Simulation summary

GGA-PBEsol run on Ca4Po3S in Pm-3m, No. 221 (remark: without LO-TO splitting) finished: top zone-centre optical mode = 192 cm⁻¹
r²SCAN run on TeZn in P6422, No. 181, (11-20)-plane biaxial strain: +2.4%, cell clamped out of plane finished: softest optical mode frequency at q = 0 (negative if unstable) = 51.54 cm⁻¹
PBEsol+D3(BJ) run on BeCd3Se2Te2 in Fmm2, No. 42 finished: theoretical bandgap energy = 0.78 eV
r²SCAN run on BeSeTe2Zn2 in P3m1, No. 156 finished: lattice constant a = 4.116 Å, cell parameter along the c axis = 10.06 Å, density ρ = 5.331 g/cc, mean nearest-neighbour (NN) spacing = 2.437 Å